{"compound": "ordered SnS1.25Se0.75", "system": "isolated sheet", "method": "LDA", "a-axis lattice constant [angstrom]": 7.336, "mean nearest-neighbor separation [angstrom]": 2.584, "thickness excluding van der Waals radii [angstrom]": 3.059, "shortest Sn–neighbor distance in the first coordination shell [angstrom]": 2.553, "largest Sn–ligand distance in the first coordination shell [angstrom]": 2.663}